orthorhombic K2NaGaSb2 (space group Ibam) by r²SCAN+rVV10 -> ⟨V_Bader⟩(K) 24.7 Å3, ⟨V_Bader⟩(Na) 10.4 Å3, ⟨V_Bader⟩(Ga) 20.4 Å3, ⟨V_Bader⟩(Sb) 55.7 Å3
orthorhombic ZnP2 (space group Pna21) by r2SCAN -> ⟨V_Bader⟩(Zn) 15.2 Å3, ⟨V_Bader⟩(P) 21.9 Å3
orthorhombic Yb2S3 (space group Pnma) by r2SCAN -> ⟨V_Bader⟩(Yb) 14.3 Å3, ⟨V_Bader⟩(S) 25.4 Å3
MnZn2 (space group P-62m) by r2SCAN -> ⟨V_Bader⟩(Mn) 13.3 Å3, ⟨V_Bader⟩(Zn) 14.6 Å3
monoclinic C5H3CdN5O2 (space group P21/c) by r²SCAN+rVV10 -> ⟨V_Bader⟩(Cd) 15.1 Å3, ⟨V_Bader⟩(C) 8.4 Å3, ⟨V_Bader⟩(O) 15.4 Å3, ⟨V_Bader⟩(N) 14.9 Å3, ⟨V_Bader⟩(H) 6.0 Å3
triclinic C16H15NOS (space group P1) by r²SCAN+rVV10 -> ⟨V_Bader⟩(C) 9.6 Å3, ⟨V_Bader⟩(H) 6.2 Å3, ⟨V_Bader⟩(O) 18.6 Å3, ⟨V_Bader⟩(N) 11.4 Å3, ⟨V_Bader⟩(S) 25.8 Å3
trigonal ZrNb3Zn8 (space group P3m1) by r2SCAN -> ⟨V_Bader⟩(Zr) 15.2 Å3, ⟨V_Bader⟩(Nb) 17.3 Å3, ⟨V_Bader⟩(Zn) 14.4 Å3
tetragonal ZrIr3Al2 (space group P4/mmm) by r2SCAN -> ⟨V_Bader⟩(Zr) 12.4 Å3, ⟨V_Bader⟩(Ir) 22.6 Å3, ⟨V_Bader⟩(Al) 4.3 Å3
BaPtAu3 (space group P63/mmc) by r2SCAN -> ⟨V_Bader⟩(Ba) 23.9 Å3, ⟨V_Bader⟩(Pt) 19.8 Å3, ⟨V_Bader⟩(Au) 24.1 Å3
monoclinic Ca2MnHfO6 (space group P21/c) by r²SCAN+U -> ⟨V_Bader⟩(Ca) 11.4 Å3, ⟨V_Bader⟩(Mn) 6.6 Å3, ⟨V_Bader⟩(Hf) 9.7 Å3, ⟨V_Bader⟩(O) 12.7 Å3
cubic Y2RuZn (space group Fm-3m) by r2SCAN -> ⟨V_Bader⟩(Y) 15.7 Å3, ⟨V_Bader⟩(Ru) 29.9 Å3, ⟨V_Bader⟩(Zn) 22.1 Å3
trigonal Sc2CuAgSn2 (space group P3m1) by r2SCAN -> ⟨V_Bader⟩(Sc) 12.4 Å3, ⟨V_Bader⟩(Cu) 18.2 Å3, ⟨V_Bader⟩(Ag) 23.0 Å3, ⟨V_Bader⟩(Sn) 28.0 Å3
trigonal SrMgCo2Ge2 (space group P-3m1) by r2SCAN -> ⟨V_Bader⟩(Sr) 19.9 Å3, ⟨V_Bader⟩(Mg) 5.2 Å3, ⟨V_Bader⟩(Co) 17.4 Å3, ⟨V_Bader⟩(Ge) 25.2 Å3
hexagonal Cs2Ge4O9 (space group P63/m) by r2SCAN -> ⟨V_Bader⟩(Cs) 31.3 Å3, ⟨V_Bader⟩(Ge) 7.4 Å3, ⟨V_Bader⟩(O) 14.7 Å3
tetragonal ZrCuIn2 (space group P4/mmm) by r2SCAN -> ⟨V_Bader⟩(Zr) 16.1 Å3, ⟨V_Bader⟩(Cu) 17.3 Å3, ⟨V_Bader⟩(In) 22.1 Å3
rhombohedral Sr2Zr7O16 (space group R-3) by r2SCAN -> ⟨V_Bader⟩(Sr) 16.1 Å3, ⟨V_Bader⟩(Zr) 10.1 Å3, ⟨V_Bader⟩(O) 13.5 Å3
tetragonal Y2Pd4GaGe3 (space group P-4m2) by r2SCAN -> ⟨V_Bader⟩(Y) 16.0 Å3, ⟨V_Bader⟩(Pd) 20.4 Å3, ⟨V_Bader⟩(Ga) 15.2 Å3, ⟨V_Bader⟩(Ge) 17.7 Å3
monoclinic La2PtGe (space group P21/m) by r2SCAN -> ⟨V_Bader⟩(La) 23.3 Å3, ⟨V_Bader⟩(Pt) 30.5 Å3, ⟨V_Bader⟩(Ge) 29.8 Å3
cubic EuGd2O4 (space group Fd-3m) by r2SCAN -> ⟨V_Bader⟩(Eu) 22.6 Å3, ⟨V_Bader⟩(Gd) 14.9 Å3, ⟨V_Bader⟩(O) 16.9 Å3
orthorhombic Eu(TeO3)Cl (space group Pnma) by r2SCAN -> ⟨V_Bader⟩(Eu) 15.6 Å3, ⟨V_Bader⟩(Te) 21.4 Å3, ⟨V_Bader⟩(Cl) 34.3 Å3, ⟨V_Bader⟩(O) 17.0 Å3
monoclinic CsRbTiO3 (space group C2/c) by r2SCAN -> ⟨V_Bader⟩(Cs) 33.9 Å3, ⟨V_Bader⟩(Rb) 23.8 Å3, ⟨V_Bader⟩(Ti) 7.8 Å3, ⟨V_Bader⟩(O) 16.8 Å3
tetragonal La2Pd4AuGe3 (space group P-4m2) by r2SCAN -> ⟨V_Bader⟩(La) 21.7 Å3, ⟨V_Bader⟩(Pd) 20.1 Å3, ⟨V_Bader⟩(Au) 21.5 Å3, ⟨V_Bader⟩(Ge) 17.9 Å3
triclinic Cr4RhIr7 (space group P-1) by r2SCAN -> ⟨V_Bader⟩(Cr) 9.6 Å3, ⟨V_Bader⟩(Rh) 13.4 Å3, ⟨V_Bader⟩(Ir) 16.2 Å3
orthorhombic Gd2CuSi3 (space group Fmmm) by r2SCAN -> ⟨V_Bader⟩(Gd) 17.8 Å3, ⟨V_Bader⟩(Cu) 17.1 Å3, ⟨V_Bader⟩(Si) 20.5 Å3